## the gas-phase reaction Rh(hfac)(chd) → Rh(chd) + hfac, chd: 1,3-cyclohexadiene, hfac: hexafluoroacetylacetonato
PBE0-D3(BJ) results
remark: not checked against measurements; a structure keeps a stray imaginary mode
reaction enthalpy for bond cleavage at 298 K: 476.6 kJ mol⁻¹
ΔS of reaction at T = 298 K and p = 1 bar: 232 J/(mol K)

## amorphous InGaZnO4 of low density (4.75 g/cm³), In atom (bonded to 5 O; 2.98 Å from the defect) at interstitial H (charge +1; as a hydroxyl; nearest metals Zn at 2.5 Å, In at 2.6 Å, Zn at 2.6 Å, In at 2.8 Å and In at 3.0 Å)
r²SCAN results
remark: such values missed their lab check, which had only other elements; a learned potential made the glass
¹¹⁵In quadrupolar coupling constant C_Q: -114 MHz
EFG asymmetry parameter η: 0.70

## layered hexagonal (held flat) AlN with Ca on 8.33% of the cation sites and O on 8.33% of the anion sites, stress-free, one quasi-random Al44Ca4N44O4 cell
r²SCAN+rVV10 results
remark: not checked against measurements
unit-cell dimension a: 3.330 Å
c-axis length: 4.239 Å

## C on an interfacial Si site (coincidence interface, Si-terminated CoSi2(111) / Ti(0001)), most stable site, one solute atom per 0.86 nm², matched at 7:12 surface cells, rotated by 10.9°, Ti strained by -2.2% and -2.2%
r²SCAN results
remark: an idealized interface, with no sites tried inside the Ti; the partner has distorted; the host has moments that may be an artifact; the interface was relaxed in a higher electronic state
nearest Ti neighbour distance from the C solute: 2.01 Å
nearest Co neighbour distance from the C solute: 2.35 Å
C solute charge from Bader analysis: -1.88 e
atomic volume of the C solute (Voronoi): 10.3 Å^3

## the reaction NH2* + O* → NH* + OH* on Ru(0001)
r²SCAN+rVV10//rev-vdW-DF2 results
remark: the same calculation in rev-vdW-DF2 missed its lab check
Ea relative to separately adsorbed reactants: 1.40 eV

## a-SiO2 (4.1 Si-CH3/nm²), reaction RuO4 → RuO4* (with its Ru=O added across a bond of the surface's Si, which opens), 1.45 nm² cell
r²SCAN+rVV10 results
remark: this method missed its lab check on barriers; a lower, reacted state exists; may include the release of crowding strain; one patch of a glass that a learned potential made; the slab may have a lower form
transition-state energy relative to the adsorbed state: 1.86 eV

## surface reaction CoH(ads) + H(ads) → Co(ads) + H2(ads) on Co/Si-terminated CoSi(100)
harmonic transition-state theory on optB88-vdW//rev-vdW-DF2 results
remark: the same calculation in rev-vdW-DF2 missed its lab check on barriers; no saddle was found on the path
log10 of the forward rate constant in s⁻¹ at 200 °C, per site at unit coverages: 9.2
log10 of the forward rate constant in s⁻¹ at 300 °C, per site at unit coverages: 10.1
log10 of the forward rate constant in s⁻¹ at 400 °C, per site at unit coverages: 10.7
lg(k_rev/s⁻¹) at 300 °C, site-normalised, unit coverages: 11.9

## Al(Me-amd)(CH3)2(ads) → Al(CH3)2(ads) + Me-amd(ads) on NiAl(110) (Al/Ni-terminated), Me-amd: N,N'-dimethylacetamidinate
r²SCAN+rVV10//rev-vdW-DF2 results
remark: this method puts whole depositions too far uphill
reaction energy for separately adsorbed reactants and products: 0.17 eV

## wurtzite gallium nitride, hydrogen interstitial next to an arsenic atom occupying a nitrogen lattice site, charge +1, Cs symmetry, local vibrational mode: the highest of 4, mainly a stretch of N-H
HSE06 at r²SCAN's lattice results
vibrational wavenumber in the harmonic approximation using a cell with 72 sites and a single k point: 3166 cm⁻¹

## bromellite (beryllium oxide), vanadium atom occupying a beryllium lattice site
HSE06 results
remark: less sure for a partly filled d or f shell; the host's gap may be too narrow; this method missed its lab check
(3+/2+) level relative to the valence band maximum: 0.52 eV
(3+/2+) level's depth below the conduction band minimum: 9.04 eV
(2+/+) level relative to the valence band maximum: 1.92 eV
(2+/+) level's depth below the conduction band minimum: 7.65 eV
(+/0) level relative to the valence band maximum: 5.23 eV
(+/0) level's depth below the conduction band minimum: 4.33 eV

## cleavage of free TiFCl⁺ into TiCl and F with the charge retained on the F fragment
ωB97M-V//ωB97X-D3(BJ) results
remark: not checked against measurements
reaction energy for dissociation at 0 K: 15.84 eV

## aqueous Si(CH3)2(CH2OC(O)(C(CH3)(=CH2)))-OCH2CH3, before any attack on the bond shown by the dash
B3LYP-D4/C-PCM results
interatomic distance r(Si-O) for the bond to the departing group: 1.664 Å